GeSi₇ (Pmm2), at 2 GPa by HSE06@PBE => calculated band gap 1.03 eV